First-principles data

Q: What does PBEsol give for rhombohedral ordered In0.2Al0.8Sb (R3m) (at 1 GPa) (remark: doubtful: two programs disagree under PBEsol)?
A: The electron band mass is 0.31 m₀.

Task: estimate the PBEsol result for orthorhombic O7 Sc3 Ta1 (C222_1).
Answer: electron band mass 1.51 m₀

Task: estimate the PBEsol result for orthorhombic Cl4 Li2 Mn1 (Cmmm) (remark: doubtful).
Answer: electron band mass 1.79 m₀

Q: What does PBE give for ferroelectric LN (R3c) (remark: doubtful)?
A: The electron band mass is 1.37 m₀.

Task: estimate the LDA result for monoclinic Al2 As3 In4 P3 (Cm).
Answer: electron band mass 0.07 m₀

Task: estimate the r²SCAN result for orthorhombic Ba3 Hf2 O8 Sr1 (Amm2).
Answer: electron band mass 0.55 m₀

Q: What does PBE give for monoclinic Ge2 N4 Si1 (Cc) (+2.4% shear strain between [100] and [010])?
A: The electron band mass is 0.29 m₀.

Task: estimate the LAK result for trigonal Ba1 C1 Ge1 O1 (P3m1).
Answer: electron band mass 0.16 m₀

Task: estimate the r2SCAN+rVV10 result for monoclinic Al1 B1 N2 (Cm) (+1% biaxial strain in the (001) plane, other dimensions held).
Answer: electron band mass 0.76 m₀

Task: estimate the PBE result for a sheet of In2Te3.
Answer: electron band mass 0.17 m₀

Task: estimate the PBEsol result for Ca2F3Cl (R3m) (at 4 GPa).
Answer: electron band mass 0.57 m₀

Q: What does optB88-vdW give for a two-dimensional (2D) nanosheet of Mo2 S5 Se3 W2 (+3.6% uniaxial strain in its plane, at right angles to a shortest lattice vector, other dimensions held)?
A: The electron band mass is 0.41 m₀.

Q: What does LAK give for 2H-aluminium phosphide (-3.6% biaxial strain in the (11-20) plane)?
A: The electron band mass is 0.34 m₀.

Q: What does PBE give for monoclinic ScAlO3 (scandium aluminate) (C2/c) (at 12 GPa)?
A: The electron band mass is 2.19 m₀.

Q: What does PBEsol give for triclinic K4SnO4 (potassium orthostannate) (P-1) (-0.5% biaxial strain in the (001) plane)?
A: The electron band mass is 0.45 m₀.

Task: estimate the PBE result for trigonal C8 Si5 Zr3 (P3m1) (-1% uniaxial strain along [0001]).
Answer: electron band mass 0.93 m₀